DFT results

Task: estimate the SCAN result for a neutral Al interstitial (Alᵢ) in Ga₃Al₄P₇ (space group #146) (28-atom cell).
Answer: theoretical widest band gap in the vicinity of the Fermi level 1.118 eV and theoretical energy gap between occupied and unoccupied states 0.000 eV